DFT results

[HSE06] Al₂MoTi₃ (space group P3̄m1) (remark: doubtful: it includes the strain energy of another functional's geometry): formation enthalpy = -0.4 eV atom⁻¹
[r2SCAN] Ti₂FeSi₂ (space group C2/m): formation enthalpy = -0.7 eV atom⁻¹
[PET-OMAD-S (machine-learned potential)] Mg2HfGa5 (space group I4/mmm): formation enthalpy = -0.2 eV atom⁻¹
[HSE06] SnAu₄PdAs₂ (space group Immm): formation enthalpy = 0.0 eV atom⁻¹
[r2SCAN] TlInCuCl2Br2 (space group Cmcm) (remark: doubtful: it includes the strain energy of another functional's geometry): formation enthalpy = -0.8 eV atom⁻¹
[PBEsol] Mo₂TaN₃ (space group P3̄1m): formation enthalpy = -0.8 eV atom⁻¹
[PBEsol+D3] Ca₄CdO₅ (space group C2/m) (remark: doubtful: it includes the strain energy of another functional's geometry): formation enthalpy = -2.9 eV atom⁻¹
[PBEsol] Zr3MoC2N2 (space group Cm): formation enthalpy = -1.2 eV atom⁻¹